TASK on r2SCAN+rVV10 geometries gives a zero-bias MIM junction of FE Hf0.5Zr0.5O2(111) (Pca2_1) with Ru(0001) on both sides (6 cation planes thick, ordered alloy, hcp Ru strained to fit the film, abrupt single-domain model, polarization counted from cubic fluorite, with Nb in place of all the outermost cations and 1/2 O added for each outermost cation at its top interface) (remark: not checked against measurements) a difference in average electron barrier height of the two interfaces (polarization up minus down) of 0.23 eV.